First-principles data

sodium indium cobalt oxide (Na3In2CoO6) (C2/m) was studied in LDA+U (remark: doubtful: it includes the strain energy of another functional's geometry), where its energy of mixing ΔE_mix (reference states: NaCoO2 and NaInO2, both in space group R-3m) equals 47.20 meV per atom.
Within HSE03, Na3InCo2O6 (C2/m) (remark: doubtful: it includes the strain energy of another functional's geometry) is found to have an energy of mixing ΔE_mix (reference states: NaCoO2 and NaInO2, both in space group R-3m) of 63.01 meV per atom.